When a rearranged form of bare β-Si3N4(0001), after adsorbing 4.0 H per nm² (1.50 nm² cell) is calculated with r2SCAN+rVV10 (remark: from a provisional projection), the mean ICOHP of the intact back bonds to N before the modification (surface Si bonded to 1 H of the added atoms) is -9.23 eV and the mean ICOHP of the intact back bonds to N after the modification (surface Si bonded to 1 H of the added atoms) is -7.48 eV.
We ran r2SCAN+rVV10 on GaN(10-10) passivated by one OH on each outermost Ga and one H on each outermost N, after replacing 2.0 OH per nm² by Br (periodic surface cell, 0.99 nm² in area) (remark: from a provisional projection) and found that its mean ICOHP of the intact back bonds to N before the modification (surface Ga bonded to 1 Br of the added atoms) is -5.52 eV and its mean ICOHP of the intact back bonds to N after the modification (surface Ga bonded to 1 Br of the added atoms) is -5.58 eV.
When H/ZrN(100) with 14.3 H atoms nm⁻² adsorbed on the originally clean surface (periodic surface cell, 0.84 nm² in area) is calculated with r2SCAN+rVV10 (remark: a rebuilt layer, which a real surface needn't reach; from a provisional projection), the mean ICOHP of the intact back bonds to N before the modification (surface Zr bonded to 2 H of the added atoms) is -3.71 eV and the mean ICOHP of the intact back bonds to N after the modification (surface Zr bonded to 2 H of the added atoms) is -3.57 eV.